Calculated properties

* InGaZnO4 in the R3m structure with 25% Nb occupancy of the Ga positions (dopant density 3.1×10²¹ cm⁻³), gallium and zinc occupying different crystal layers, neutral dopant superlattice, r2SCAN cell parameters of the undoped host, site symmetry m (C_s), SOC excluded: HSE06 on r²SCAN geometries (remark: not checked against measurements; another form is close in energy, and other methods may prefer it) Fermi level referenced to the CBM in the charged, jellium-compensated undoped cell with as many conduction electrons 2.116 eV
* InGaZnO4 in the R3m structure with 2.78% H occupancy of the O positions (dopant density 1.4×10²¹ cm⁻³), crystal with Ga and Zn in separate layers, periodic array of neutral dopants, site beside 1 Ga and 3 Zn, at the undoped r2SCAN lattice, site symmetry m, no spin-orbit coupling: r²SCAN (remark: not checked against measurements) Fermi level referenced to the CBM in the charged, jellium-compensated undoped cell with as many conduction electrons 1.344 eV
* InGaZnO4 in the R3m structure with 11.1% Sn occupancy of the In positions (dopant density 1.4×10²¹ cm⁻³), crystalline, Ga and Zn in distinct layers, ordered neutral dopants, lattice constants fixed at pristine r2SCAN values, SOC neglected: r²SCAN (remark: not checked against measurements) rigid-band Fermi level above the CBM of the pristine host at the same electron density 1.338 eV, rigid-band density of states at the Fermi level of the undoped host at the same electron concentration 2.1e+21 per eV per cm³
* ZnO:Zr (P6₃mc) with [Zr] = 8.8×10²⁰ cm⁻³ (2.08% of Zn sites), periodically repeated neutral dopants, lattice constants fixed at the undoped r2SCAN values, no SOC: r²SCAN (remark: not checked against measurements) rigid-band Fermi level above the CBM of the pristine host at the same electron density 1.471 eV, rigid-band density of states at the Fermi level of the undoped host at the same electron concentration 2.6e+21 per eV per cm³
* heavily doped β-Ga2O3 (C2/m) in which Hf occupies 1.67% of the Ga positions (N_Hf = 6.3×10²⁰ cm⁻³), periodic supercell, dopant charge state q = 0, site next to 6 O, undoped r2SCAN cell parameters, SOC not included: r²SCAN (remark: not checked against measurements) Fermi level referenced to the CBM in the charged, jellium-compensated undoped cell with as many conduction electrons 0.840 eV
* 4.5×10²⁰ cm⁻³ As-doped SiC (polytype 3C, F-43m, Si-site dopant fraction 0.926%), periodically repeated neutral dopants, lattice constants fixed at the undoped r2SCAN values, no SOC: r²SCAN (remark: not checked against measurements) rigid-band Fermi level above the CBM of the pristine host at the same electron density 0.305 eV, rigid-band density of states at the Fermi level of the undoped host at the same electron concentration 2.3e+21 per eV per cm³
* SnO2 (P42/mnm) with Br on 3.12% of the O sites (1.7×10²¹ cm⁻³), periodic array of neutral dopants, at the undoped r2SCAN lattice, site symmetry m, no spin-orbit coupling: LAK on r²SCAN geometries (remark: not checked against measurements; another form is close in energy, and other methods may prefer it) Fermi level referenced to the CBM in the charged, jellium-compensated undoped cell with as many conduction electrons 1.542 eV
* crystalline Si3Ge (P-4m2) with 7.5×10²⁰ cm⁻³ of Te impurities at 6.25% Ge-site occupancy, long-range-ordered alloy, regularly spaced neutral dopants, constrained to the pristine r2SCAN cell, no SO coupling: TASK on r²SCAN geometries (remark: not checked against measurements) rigid-band Fermi level above the CBM of the pristine host at the same electron density 0.611 eV, rigid-band density of states at the Fermi level of the undoped host at the same electron concentration 6.1e+21 per eV per cm³
* antimony-doped 4H-SiC (P6_3mc) with [Sb_Si] = 3.8×10²⁰ cm⁻³ (0.781% of that sublattice), ordered array of neutral impurities on hexagonal (h) sites, 4 nearest-neighbor C, pure host's r2SCAN lattice, local symmetry 3m, spin-orbit coupling neglected: TASK on r²SCAN geometries (remark: not checked against measurements; another form is close in energy, and other methods may prefer it) rigid-band Fermi level above the CBM of the pristine host at the same electron density 0.245 eV, rigid-band density of states at the Fermi level of the undoped host at the same electron concentration 3e+21 per eV per cm³
* heavily doped β-Ga2O3 (C2/m) in which Ta occupies 1.67% of the Ga positions (N_Ta = 6.3×10²⁰ cm⁻³), periodic supercell, dopant charge state q = 0, site next to 6 O, undoped r2SCAN cell parameters, SOC not included: r²SCAN (remark: not checked against measurements) rigid-band Fermi level above the CBM of the pristine host at the same electron density 0.838 eV, rigid-band density of states at the Fermi level of the undoped host at the same electron concentration 1.4e+21 per eV per cm³
* InGaZnO4 in the R3m structure with 11.1% Si occupancy of the In positions (dopant density 1.4×10²¹ cm⁻³), crystalline, Ga and Zn in distinct layers, ordered neutral dopants, lattice constants fixed at pristine r2SCAN values, SOC neglected: r²SCAN (remark: not checked against measurements) rigid-band Fermi level above the CBM of the pristine host at the same electron density 1.338 eV, rigid-band density of states at the Fermi level of the undoped host at the same electron concentration 2.1e+21 per eV per cm³
* InGaZnO4 in the R3m structure with 25% Hf occupancy of the Ga positions (dopant density 3.1×10²¹ cm⁻³), crystalline, Ga and Zn in distinct layers, ordered neutral dopants, lattice constants fixed at pristine r2SCAN values, SOC neglected: LAK on r²SCAN geometries (remark: not checked against measurements) rigid-band Fermi level above the CBM of the pristine host at the same electron density 1.952 eV, rigid-band density of states at the Fermi level of the undoped host at the same electron concentration 3.4e+21 per eV per cm³
* bulk InP (F-43m) in which 3.12% of the phosphorus sites are occupied by tellurium (impurity density 6.1×10²⁰ cm⁻³), ordered doping with neutral centers, lattice parameters constrained to undoped r2SCAN+rVV10 values, excluding spin-orbit coupling: HSE06 on r²SCAN geometries (remark: not checked against measurements; the sampled k-points may miss some valleys) Fermi level position with respect to the conduction band edge (E_F − E_c) 0.983 eV
* heavily doped β-Ga2O3 (C2/m) in which Si occupies 1.67% of the Ga positions (N_Si = 6.3×10²⁰ cm⁻³), periodic supercell, dopant charge state q = 0, site next to 4 O, undoped r2SCAN cell parameters, SOC not included: LAK on r²SCAN geometries (remark: not checked against measurements) Fermi level position with respect to the conduction band edge (E_F − E_c) 0.814 eV
* phosphorus-doped 4H-SiC (P6_3mc) with [P_Si] = 7.6×10²⁰ cm⁻³ (1.56% of that sublattice), periodically repeated neutral dopants, k site coordinated by 4 C, r2SCAN lattice constants of the pristine host, site symmetry 3m, no SOC: r²SCAN (remark: not checked against measurements; another form is close in energy, and other methods may prefer it) Fermi level referenced to the CBM in the charged, jellium-compensated undoped cell with as many conduction electrons 0.290 eV
* bulk InAs (F-43m) in which 1.56% of the indium sites are occupied by silicon (impurity density 2.8×10²⁰ cm⁻³), ordered doping with neutral centers, lattice parameters constrained to undoped r2SCAN+rVV10 values, excluding spin-orbit coupling: TASK on r²SCAN geometries (remark: not checked against measurements; the Fermi level is uncertain; the sampled k-points may miss some valleys) Fermi level position with respect to the conduction band edge (E_F − E_c) 1.135 eV